Calculated properties

DFT (PBE) run on ScAl4BN6 [P3m1] finished: cell volume per atom = 11 Å3/atom
DFT (PBEsol) run on ordered Ba0.5Ca0.5TiO3 [P4/mmm] finished: mass per unit volume = 5.144 g/cm^3, mean nearest-neighbour distance = 2.096 angstrom, unit-cell edge length a = 3.908 angstrom, unit-cell edge length c = 7.801 angstrom, average nearest-neighbor distance at the 12-coordinate Ca site = 2.715 angstrom